p(2×2) asymmetric-dimer reconstruction of clean Si(100), surface Si atom (bonded to 4 Si; 1.5 Å below the surface's top heavy atom; one of 8 alike) / r2SCAN+rVV10 / shortest Si–Si bond length: 2.33 angstrom / maximum bond distance r_max(Si–Si): 2.39 angstrom
pristine C54 TiSi2(001), surface Si atom (bonded to 2 Si and 4 Ti, and to C of the adsorbate; 0.1 Å above the adsorbate-free surface's top heavy atom) beside intact adsorbed pyrrole, adsorbed at a surface density of 0.64 × 10¹⁴ per cm² / r2SCAN+rVV10 (remark: the thin slab distorts; the surface is metastable, as it has a lower form) / shortest Si–Si bond length: 2.50 angstrom / maximum bond distance r_max(Si–Si): 2.58 angstrom / distance from Si to its nearest bonded Ti neighbour: 2.64 angstrom / maximum Si–Ti bond length: 2.98 angstrom / substrate–adsorbate bond distance d(Si–C): 1.96 angstrom